bare Mo(110), bis(ethylcyclopentadienyl)ruthenium adsorbed on a full inhibitor layer of ethanol (bound by EtOH → C2H5O* + ½ H2; 5.9 per nm²), 1.54 nm² cell by transition-state theory on r²SCAN+rVV10 (remark: not checked against measurements; with estimated vibrations) => Arrhenius parameter E_a of molecular desorption at 250 °C 0.58 eV, lg(A/s⁻¹) for desorption of the undissociated molecule, T = 250 °C 18.2, log10(k_des/s⁻¹) for molecular desorption at 150 °C 11.4, log10(k_des/s⁻¹) for molecular desorption at 250 °C 12.7
amorphous SiO2 film surface with an areal OH density of 4.1/nm², tetrakis(dimethylamido)hafnium adsorbed on a full inhibitor layer of butyltrihydroxysilane (bound by Si(nBu)(OH)3 + H* → SiC4H11O2* + H2O; 2.8 per nm²), 1.45 nm² cell by transition-state theory on optB88-vdW//r²SCAN+rVV10 (remark: not checked against measurements; one patch of a glass that a learned potential made; the slab has a lower form; with estimated vibrations) => Arrhenius parameter E_a of molecular desorption at 250 °C 1.53 eV, log10(k_des/s⁻¹) for molecular desorption at 150 °C 4.0, log10(k_des/s⁻¹) for molecular desorption at 250 °C 7.5, log10(k_des/s⁻¹) for molecular desorption at 350 °C 9.9